Calculated properties

Crystal	Space group	Case	experiment	Theory	Calculated VBM–CBM gap [eV]
ScGa5N6	P-4m2	-	-	HSE06	3.00
SnPtS2Te2	P3m1	+2% biaxial strain in the (0001) plane	-	HSE06+D3(BJ)	0.00
Sr6STeSe4	C2/m, monoclinic	on the lattice of Ba6STeSe4	-	HSE06	3.04
CaMoSe4	I4_1/a, tetragonal	-	-	evGW@r2SCAN	1.24
Cu4BP	P4/mmm, tetragonal	-	-	PBEsol	0.00
DyCoSi3	I4mm	-	-	r2SCAN	0.00
In2GaTeSe2	P3m1, trigonal	+1.6% uniaxial strain along [11-20], other dimensions held	-	r2SCAN+SOC	0.24
TiGeO4	Cmmm, orthorhombic	-	-	mTASK	2.41
AuSn	P6/mmm	on the lattice of CuSn	unstrained AuSn (B8_1, P63/mmc): band gap 0 eV (a metal, no gap)	LDA	0.00
Pt3PdSi2	C222	-	-	OFR2	0.00
Rb4GaBr5	I4, tetragonal	-	-	rev-vdW-DF2	3.62
Cs2ZnCl4F	P4/mmm, tetragonal	-	-	HSE06	0.00